Computed values

When Ni8In2Sb (nickel indium antimonide) (C2/m, No. 12) is calculated with r²SCAN, the theoretical Eg (with SOC) is 0.00 eV.
When Mg4NiSb (magnesium nickel antimonide) (Immm, No. 71) is calculated with r²SCAN, the theoretical Eg (with SOC) is 0.00 eV.
We ran r²SCAN on the Sr-Pt-Zn compound SrPt4Zn8 (I4/mmm, No. 139) and found that its theoretical Eg (with SOC) is 0.00 eV.
When the Fe-Ni-Pt compound Fe4Ni15Pt (P4/mmm, No. 123) is calculated with r²SCAN, the theoretical Eg (with SOC) is 0.00 eV.
When ScHfCu2 (Fm-3m) is calculated with r²SCAN, the theoretical Eg (with SOC) is 0.00 eV.
When CaAu2BiSb (calcium gold bismuth antimonide) (P21/m, No. 11) is calculated with HSE, the theoretical Eg (with SOC) is 0.00 eV.
In the lab, AuSn2 (Pbca) shows a band gap of 0 eV (a metal, no gap). We ran r²SCAN on the Au-Sn compound AuSn2 (R-3m, No. 166) and found that its theoretical Eg (with SOC) is 0.00 eV.
When the Hf-Ga compound Hf5Ga6 (Cmmm, No. 65) is calculated with r²SCAN, the theoretical Eg (with SOC) is 0.00 eV.
When NiTeSe2 (R-3m, No. 166) is calculated with r²SCAN, the theoretical Eg (with SOC) is 0.00 eV.
When the Ta-V-Pd compound TaVPd14 (P4/mmm, No. 123) is calculated with r²SCAN, the theoretical Eg (with SOC) is 0.00 eV.
We ran r²SCAN on the Y-Hf-Pt-Ga compound Y2HfPt4Ga3 (P-4m2, No. 115) and found that its theoretical Eg (with SOC) is 0.00 eV.
When Zr4MnBi (Pnma) is calculated with r²SCAN, the theoretical Eg (with SOC) is 0.00 eV.
When the La-Au-Ga compound LaAu4Ga4 (P42/nmc, No. 137) is calculated with r²SCAN, the theoretical Eg (with SOC) is 0.00 eV.
We ran HSE on Pd4Ag3Sb (I4/mmm) and found that its theoretical Eg (with SOC) is 0.00 eV.
We ran HSE on RbYCu2Sb2 (rubidium yttrium copper antimonide) (P-3m1, No. 164) and found that its theoretical Eg (with SOC) is 0.00 eV.
When the Mn-Au-Zn compound MnAu2Zn5 (I4/mmm, No. 139) is calculated with r²SCAN, the theoretical Eg (with SOC) is 0.00 eV.
When the Zr-Mo-Sn compound Zr8MoSn2 (Immm, No. 71) is calculated with r²SCAN, the theoretical Eg (with SOC) is 0.00 eV.
We ran r²SCAN on Ca3NiPd6Pt2 (R-3m) and found that its theoretical Eg (with SOC) is 0.00 eV.
When TaPd3Pt4 (I4/mmm) is calculated with r²SCAN, the theoretical Eg (with SOC) is 0.00 eV.
When the Ca-Au-Zn compound Ca4AuZn3 (Pmm2, No. 25) is calculated with r²SCAN, the theoretical Eg (with SOC) is 0.00 eV.
We ran HSE on Ta3S2 (Aem2) and found that its theoretical Eg (with SOC) is 0.00 eV.
We ran r²SCAN on Y2Pt2Si3 (yttrium platinum silicide) (Cmcm, No. 63) and found that its theoretical Eg (with SOC) is 0.00 eV.
When CaSc2Au4Al (R-3m) is calculated with r²SCAN, the theoretical Eg (with SOC) is 0.00 eV.
When half-Heusler MgCuBi (F-43m, No. 216) is calculated with HSE, the theoretical Eg (with SOC) is 0.00 eV.
We ran r²SCAN on Ti4AlSb (titanium aluminum antimonide) (C2/m, No. 12) and found that its theoretical Eg (with SOC) is 0.00 eV.
We ran r²SCAN on the Y-Au-Al compound YAu2Al3 (C2/m, No. 12) and found that its theoretical Eg (with SOC) is 0.00 eV.
We ran r²SCAN on SrAlIrO6 (P312) and found that its theoretical Eg (with SOC) is 0.00 eV.
When Y2PdTe (R-3m) is calculated with r2SCAN+rVV10, the theoretical Eg (with SOC) is 0.00 eV.
When kojonenite (Pd7SnTe2) is calculated with r²SCAN, the theoretical Eg (with SOC) is 0.00 eV.
We ran HSE on BaAuAs2 (barium gold arsenide) (Cmcm, No. 63) and found that its theoretical Eg (with SOC) is 0.00 eV.
We ran r2SCAN+U on Rb2TlNi3F12 (R-3m) and found that its theoretical Eg (with SOC) is 0.00 eV.
When Rb4SrU3S12 (rubidium strontium uranium sulfide) (Im-3m, No. 229) is calculated with HSE, the theoretical Eg (with SOC) is 0.88 eV.